DFT results

rhombohedral Na₂TaNbO₆ [R3]
functional: PBE
remark: doubtful
harmonic mean of the directional hole effective masses: 2.545 m0

orthorhombic Sc₃AlGaN₅ [Cmcm]
functional: PBE
harmonic mean of the directional hole effective masses: 0.325 m0
E_mix (ref. Sc₃Ga₂N₅ and Sc₃Al₂N₅, both I4/mmm): -0.610 meV atom⁻¹

triclinic Si₃GeAs₄O₂ [P1]
functional: PBE+D3
harmonic mean of the directional hole effective masses: 0.492 m0
E_mix (ref. Si₂As₂O and Ge₂As₂O, both Cmc21): -3.333 meV atom⁻¹

CdCO3 [Pnma]
functional: mBJ
remark: doubtful
harmonic mean of the directional hole effective masses: 2.916 m0

rhombohedral Sc₂In₂AlGa₃O₁₂ [R3]
functional: PBE
harmonic mean of the directional hole effective masses: 4.856 m0
E_mix (ref. ScInAl₂O₆ and ScInGa₂O₆, both R3): 4.974 meV atom⁻¹

rhombohedral Sc₂InGaO₆ [R3]
functional: PBEsol
remark: doubtful
harmonic mean of the directional hole effective masses: 1.469 m0

rhombohedral Tl₂O [R3̄m], 2D slab, 4 layers thick
functional: r2SCAN+rVV10
remark: doubtful
harmonic mean of the directional hole effective masses: 0.263 m0

monoclinic YTaO₄ [P2₁/c]
functional: PBEsol
harmonic mean of the directional hole effective masses: 3.413 m0

rhombohedral BiSbSe₂Te [R3m]
functional: PBEsol+D3
harmonic mean of the directional hole effective masses: 0.112 m0

Zn₃Pb₂SiCl₁₈, 2D slab
functional: r2SCAN
harmonic mean of the directional hole effective masses: 3.519 m0

cubic CaMgRb₂F₆ [Fm3̄m]
functional: LAK
remark: doubtful
harmonic mean of the directional hole effective masses: 3.247 m0

triclinic InGaAl₂O₆ [P1]
functional: LDA
harmonic mean of the directional hole effective masses: 4.600 m0